Q: What does PET-MAD-S 1.6 (machine-learned potential) give for Cd3 Se5 Sn3 Te1 (P3m1)?
A: The enthalpy of formation is -0.43 eV atom⁻¹.

Q: What does HSE06 give for Cd2 Mg3 Te6 Zn1 (P1)?
A: The enthalpy of formation is -0.82 eV atom⁻¹.

Q: What does SevenNet-0 (machine-learned potential) give for Cu2ZnIn2Se5 (Cm)?
A: The enthalpy of formation is -0.49 eV atom⁻¹.

Task: estimate the r2SCAN+rVV10 result for Mo1 Se3 Te1 Zr1 (P3m1).
Answer: enthalpy of formation -0.92 eV atom⁻¹

Q: What does PET-OMat-S (machine-learned potential) give for In1 Ni2 Sb1 (P-6m2)?
A: The enthalpy of formation is -0.19 eV atom⁻¹.

Task: estimate the r2SCAN result for AlNbO4 (Pnc2).
Answer: enthalpy of formation -3.05 eV atom⁻¹

Q: What does MACE-MPA-0 (machine-learned potential) give for Mo5 Sc1 (C2/m)?
A: The enthalpy of formation is 0.01 eV atom⁻¹.

Task: estimate the SevenNet-0 (machine-learned potential) result for Ag1 F6 K1 Pb1 (P312).
Answer: enthalpy of formation -1.97 eV atom⁻¹